Simulation summary

We ran PBEsol (partly with r2SCAN force constants) + T-matrix and Boltzmann transport on a substitutional O impurity at the N site in InN (defects of charge +1, no scattering by free electrons or holes, mean over crystal directions) (remark: the same calculation in r2SCAN missed its lab check on dopants that give free carriers; the defect's scattering is probably a little low; the host's gap nearly or wholly closes in this functional) and found that its defect concentration giving ΔκL/κL,0 = −10% at 300 K is 5.2e+19 per cm³ and its defect concentration giving ΔκL/κL,0 = −50% at 300 K is 7.8e+20 per cm³.
We ran a collision-limit estimate on ωB97M(2)//PBE0-D3(BJ) on the gas-phase reaction RuCp(allyl)(CO) → Ru(allyl)(CO) + Cp (remark: not checked against measurements; far from the other functionals) and found that its log10 of an upper bound on the high-pressure rate constant in s⁻¹ at 200 °C is -31.4, its log10 of an upper bound on the high-pressure rate constant in s⁻¹ at 300 °C is -22.2 and its log10 of an upper bound on the high-pressure rate constant in s⁻¹ at 400 °C is -15.8.